Calculated properties

With PBEsol + Landauer transport, we obtain for copper at the symmetric [001] tilt boundary Σ13 (510) of bcc molybdenum (interstitial solute, N/A = 1.32 nm⁻²) (remark: the same calculation in r2SCAN missed its lab check on pure metals' clean boundaries; may not be converged) a specific resistance added to the clean boundary's of 0.027 fΩ m², a specific resistance of 0.587 fΩ m², a mean electron reflection probability of 42.7 % and a Landauer conductance per area of 0.7282 ×10¹⁵ S/m².
Calculations on Cl at the (11-21)[1-100] symmetric tilt boundary in hexagonal close-packed Ru (substitutional at Ru site, 4.77 solute atoms/nm²) with r2SCAN + Landauer transport (remark: this method missed its lab check on pure metals' clean boundaries; the solute changed the boundary's structure) yield a specific resistance added to the clean boundary's of 0.236 fΩ m², a specific resistance of 0.632 fΩ m², a mean electron reflection probability of 49.8 % and a Landauer conductance per area of 0.7883 ×10¹⁵ S/m².
Calculations on Mg at the Σ17 (410)[001] symmetric tilt grain boundary in fcc Cu (substitutional at Cu site, 1.26 solute atoms/nm²) with r2SCAN + Landauer transport (remark: this method missed its lab check on pure metals' clean boundaries; may not be converged) yield a specific resistance added to the clean boundary's of 0.002 fΩ m², a specific resistance of 0.131 fΩ m², a mean electron reflection probability of 13.0 % and a Landauer conductance per area of 0.9881 ×10¹⁵ S/m².